Simulation summary

[r2SCAN+rVV10] initially bare α-Al2O3(1-102), after replacing 1.6 O per nm² by S, simulation cell with a 1.22 nm² cross-section parallel to the surface (remark: from a provisional projection): mean ICOHP for S-Al pairs where the added S binds to 2 Al = -5.97 eV, mean BO(S–Al) by ICOBI, added S bonded to 2 Al = 0.77